Simulation summary

When La2InFeO6 (R-3) (on the lattice of La2GaFeO6) is calculated with SevenNet-l3i5 (machine-learned potential), the lowest optical phonon at the zone centre (negative if imaginary) is -39.30 cm⁻¹.

When Cu2ScYO2S2 (P4mm, no. 99) is calculated with SevenNet-0+D3(BJ) (machine-learned potential), the lowest optical phonon at the zone centre (negative if imaginary) is 33.53 cm⁻¹.

When Mg3PbTeSSe2 (Cm, no. 8) is calculated with PBEsol, the lowest optical phonon at the zone centre (negative if imaginary) is 52.67 cm⁻¹, the mean electronic relative permittivity is 6.494 and the long-wavelength refractive index (mean over directions) is 2.548.

We ran SevenNet-l3i5 (machine-learned potential) on GaCdCuS3 (Cm, no. 8) and found that its lowest optical phonon at the zone centre (negative if imaginary) is 58.18 cm⁻¹.

When InCu3Au2 (P-6m2, no. 187) is calculated with SevenNet-l3i5 (machine-learned potential), the lowest optical phonon at the zone centre (negative if imaginary) is 28.76 cm⁻¹.

We ran PBEsol on Ca3Ag2Ge (P4/mmm) and found that its lowest optical phonon at the zone centre (negative if imaginary) is 66.20 cm⁻¹, its resistivity from phonons at 300 K (in the basal plane) is 15.36 μΩ cm, its resistivity from phonons at 300 K (along c) is 32.58 μΩ cm, its electron-phonon coupling constant λ is 0.474 and its electrons' mean free path at 300 K is 8.226 nm.

When CaS3 (Aea2) (-1.5% biaxial strain in the (001) plane) is calculated with PBEsol (remark: doubtful: two programs disagree under PBEsol), the lowest optical phonon at the zone centre (negative if imaginary) is 16.13 cm⁻¹.

We ran SevenNet-0 (machine-learned potential) on K2Rb3CsAs2 (P3m1, no. 156) (+1% uniaxial strain parallel to [0001]) and found that its lowest optical phonon at the zone centre (negative if imaginary) is 34.18 cm⁻¹.